{"compound": "rhombohedral NiHfO3", "space_group": "R3c, #161", "system": "temperature: 300", "method": "r2SCAN+U", "Γ_4ph/Γ_total of heat-carrying phonons at 300 K (r2SCAN+U, BTE) [%]": 4.0, "r2SCAN+U BTE phonon MFP at 50% thermal conductivity accumulation at 300 K [nm]": 124.2}
{"compound": "delafossite CuGaO2", "system": "temperature: 300", "method": "DFT (r2SCAN)", "lattice thermal conductivity κL in the c direction at 300 K from the phonon BTE with the r2SCAN functional [W/m·K]": 41.89, "lattice thermal conductivity enhancement on isotopic purification at 300 K (r2SCAN) [%]": 1.8}
{"compound": "tetragonal LiZn2GeO4", "space_group": "I-42m, #121", "system": "spin-orbit: if heavy", "method": "r2SCAN with the coupling to phonons", "γ (r2SCAN, with SOC correction if any) [mJ/(mol K²)]": 4.20}
{"compound": "orthorhombic K2GaVO4", "space_group": "Pbca, #61", "method": "r2SCAN+U", "heat of formation [eV per atom]": -2.13}
{"compound": "rhombohedral InSiTe3", "space_group": "R-3, #148", "method": "HSE06+D3", "HSE06 maximum zone-center phonon frequency without the non-analytical term correction [cm^-1]": 506, "relative contribution of the most intense peak to the total infrared intensity at the HSE06 level [%]": 41, "HSE06 integrated intensity of the strongest infrared band [km/mol per formula unit]": 411, "summed intensity of all IR-active modes per unit volume with the HSE06 hybrid functional [km/mol per Å³]": 6.90, "frequency ω of the mode with the highest IR intensity at the HSE06 level [cm^-1]": 375}
{"compound": "cubic TiIrBi", "space_group": "F-43m, #216", "method": "DFT (r2SCAN)", "mean atomic volume [Å3/atom]": 20.5}
{"compound": "rhombohedral TlBiZr2Se6", "space_group": "R-3, #148", "method": "DFT (r2SCAN)", "heat of formation [eV per atom]": -1.13}
{"compound": "Re3CO", "space_group": "P-3m1", "method": "DFT (r2SCAN)", "ρ [g/cc]": 16.32, "signed distance to the hull of all other phases (positive above) [meV per atom]": 95, "atomisation energy per atom [eV per atom]": 7.07, "electronic density of states at the Fermi level N(EF) [per eV per atom]": 0.29}